Calculated properties

Within MACE-MPA-0+D3(BJ) (machine-learned potential), ordered MgS₀.₂₅Se₀.₅Te₀.₂₅ in Pmm2, no. 25 is found to have a volume of 26.7 Å³/atom.

V₄Fe₃Co₃Al₂ in I4/mmm, no. 139 was studied in MACE-MPA-0 (machine-learned potential), where its volume equals 11.8 Å³/atom.

Within BEEF-vdW, TaCu₂ in P6/mmm, no. 191 is found to have a volume of 14.1 Å³/atom.

LiZrIrSi in F-43m, no. 216 was studied in PET-OMat-S (machine-learned potential), where its volume equals 14.9 Å³/atom.

Within PBEsol, V₃Zn in Pm-3n, no. 223 is found to have a volume of 13.0 Å³/atom.

Within MACE-MPA-0 (machine-learned potential), InAl5P3Sb3 in P3m1 is found to have a volume of 25.6 Å³/atom.

Within rev-vdW-DF2, RbCd3ZnPAs2 in Pmm2 is found to have a volume of 25.4 Å³/atom.

KAgPbF₆ in P312, no. 149 was studied in r²SCAN+SOC, where its volume equals 18.8 Å³/atom.

Within LDA, TiRhNi₂ in I4/mmm, no. 139 (under 4.5 GPa pressure) is found to have a volume of 11.7 Å³/atom.

Within PBEsol, CsHSe3 in P21 is found to have a volume of 30.0 Å³/atom.

AgMn2GaTe4 in I-42m was studied in r2SCAN (remark: not the ground state), where its volume equals 31.3 Å³/atom.

TaCoGe in P4/nmm, no. 129 was studied in r²SCAN+SOC, where its volume equals 14.0 Å³/atom.